Computed values

Formula  Case  Theory  Remark  Result
clean wurtzite ZnO(10-10) slab  ordered monolayer of the amine C4H11N (R-NH2 → RNH2*, R = butyl), areal density 2.98 nm⁻², 1-molecule supercell  rev-vdW-DF2  not checked against measurements  reaction energy per molecule (from the uncoated surface and the gas, negative if favourable) -1.81 eV; reaction energy per area (from the uncoated surface and the gas, negative if favourable) -5.4 eV/nm²
freestanding HfO2 membrane with (010) faces and 6 cation layers, derived from the polar oIII polymorph (Pca2_1)  polar axis c, 2×1 cell, bare, doped with 2 Al for Hf and 1 O vacancy per 53 Å² cell, dopants in the second cation layer at the face with the higher vacuum level before doping  one-shot HSE06 on r2SCAN+rVV10 orbitals and geometries  not checked against measurements  solution energy (taking up corundum and giving off monoclinic HfO2) 0.459 eV per Al